Computed values

Q: What does r2SCAN+rVV10 give for Ni5Ir4 (110) (I4/mmm, #139) (slab thickness = 22.0 Å)?
A: The specific surface energy is 3.14 J m⁻².

Q: What does HISS give for the (001) surface of rock-salt ThN (Fm-3m) (7.7 Å film) (remark: doubtful: it includes the strain energy of another functional's geometry)?
A: The specific surface energy is 1.34 J m⁻².

Q: What does PBEsol give for Ca2CdAsBi (110) (Cmc21, #36) (slab thickness = 8.6 Å)?
A: The specific surface energy is 0.79 J m⁻².

Task: estimate the PET-OMat-S (machine-learned potential) result for TbB6 (111) (Pm-3m, #221) (slab thickness = 7.1 Å).
Answer: specific surface energy 1.45 J m⁻²

Q: What does HSE06 give for HgCaSrAs2 (010) (Cmc21, #36) (slab thickness = 17.0 Å)?
A: The specific surface energy is 0.73 J m⁻².

Task: estimate the LDA result for the (001) surface of Sc2Ti2Sn2N (I4/mmm) (22.1 Å film) (remark: doubtful: it includes the strain energy of another functional's geometry).
Answer: specific surface energy 0.84 J m⁻²

Task: estimate the PBEsol result for In6PtSr2 (10-10) (P-3m1, #164) (slab thickness = 11.4 Å).
Answer: specific surface energy 0.58 J m⁻²

Q: What does SevenNet-0 (machine-learned potential) give for the (100) surface of Ga5PAs4 (Imm2) (7.9 Å film)?
A: The specific surface energy is 0.57 J m⁻².

Q: What does HSE06 give for Al3AsSb2 (10-10) (P63mc, #186) (slab thickness = 3.7 Å)?
A: The specific surface energy is 0.49 J m⁻².

Q: What does BEEF-vdW give for Cu2Au8Mn (001) (C2/m, #12) (slab thickness = 12.1 Å) (remark: doubtful: it includes the strain energy of another functional's geometry)?
A: The specific surface energy is 0.96 J m⁻².

Task: estimate the PET-MAD-S 1.6 (machine-learned potential) result for the (100) surface of V5Ir (Cmmm) (4.3 Å film).
Answer: specific surface energy 2.79 J m⁻²

Task: estimate the rigid-ion Morse (force field) result for perovskite CrGdO3 (001) (slab thickness = 10.5 Å) (remark: not the ground state).
Answer: specific surface energy 1.93 J m⁻²

Task: estimate the MACE-MPA-0 (machine-learned potential) result for YbLaO3 perovskite (100) (slab thickness = 12.0 Å).
Answer: specific surface energy 0.71 J m⁻²

Q: What does WC give for the (100) surface of BaAg2In2 (P4/nmm) (9.5 Å film) (remark: doubtful: it includes the strain energy of another functional's geometry)?
A: The specific surface energy is 0.81 J m⁻².

Q: What does HSE06 give for the (110) surface of Co2GaGe (Fm-3m) (6.1 Å film) (remark: doubtful: it includes the strain energy of another functional's geometry)?
A: The specific surface energy is 0.99 J m⁻².

Task: estimate the r2SCAN result for AlCoTi (001) (Cmcm, #63) (slab thickness = 10.0 Å).
Answer: specific surface energy 2.15 J m⁻²

Q: What does r2SCAN give for ZnNiPt2 (100) (I4/mmm, #139) (slab thickness = 9.7 Å)?
A: The specific surface energy is 1.98 J m⁻².

Task: estimate the r2SCAN result for the (10-10) surface of ZrOsAs (P-62m) (22.7 Å film).
Answer: specific surface energy 2.10 J m⁻²

Q: What does PBEsol give for TiZr2O6 (101) (P42/mnm, #136) (slab thickness = 8.5 Å)?
A: The specific surface energy is 1.02 J m⁻².

Q: What does r2SCAN give for Pb3SeTe2 (110) (P4/nmm, #129) (slab thickness = 9.6 Å) (remark: doubtful: the k-mesh, or the interpolation on it, may be too coarse)?
A: The specific surface energy is 0.17 J m⁻².

Q: What does MACE-MPA-0 (machine-learned potential) give for Pd2AsSe (001) (P21/c, #14) (slab thickness = 8.5 Å)?
A: The specific surface energy is 0.69 J m⁻².

Task: estimate the AM05 result for the (110) surface of HgZnSSe (P2221) (16.3 Å film).
Answer: specific surface energy 0.27 J m⁻²

Task: estimate the GAM result for Ca3SiO4Br2 (110) (P-1, #2) (slab thickness = 8.8 Å) (remark: doubtful: it includes the strain energy of another functional's geometry).
Answer: specific surface energy 0.53 J m⁻²

Q: What does r2SCAN give for the (11-20) surface of Nb2CN (P63/mmc) (6.2 Å film)?
A: The specific surface energy is 2.39 J m⁻².